[r²SCAN] N vacancy near the Si3N4-on-Si(001) interface after H addition to the defect, 3.7 Å into the amorphous Si3N4 from interface 1 (remark: one site in one model; not checked against measurements): H passivation (binding) energy vs. interstitial H at 4.3 Å depth in amorphous Si3N4, EF − EV = 0 in Si, positive if bound = 0.32 eV, H passivation (binding) energy vs. interstitial H at 4.3 Å depth in amorphous Si3N4, EF − EV = Eg/2 in Si, positive if bound = 0.86 eV, H binding energy (positive if bound) relative to interstitial H 4.3 Å into amorphous Si3N4, Fermi level at the CBM of Si = 0.99 eV